Computed values

- rhombohedral perovskite KNbO₃: PBE (remark: doubtful) hole mass (harmonic mean over directions) 1.691 m_e